First-principles data

A neutral Se vacancy (next to 2 Sn and 1 Ti) in a sheet of TiSnS3Se (36-atom cell) was studied in HSE12s (remark: doubtful), where its ionization potential equals 6.51 eV.

Within PBEsol, the (0 1 0) Cd2ZnS2Te surface [Imm2] (4.2 Å film) is found to have an ionization potential of 4.93 eV.

The (110) surface of CsRbAu2 [Amm2] (12.1 Å film) was studied in PBEsol, where its ionization potential equals 2.83 eV.

the (1 1 0) Ra2TlTaO6 surface [Fm-3m] (6.0 Å film) was studied in HSE06, where its ionization potential equals 6.25 eV.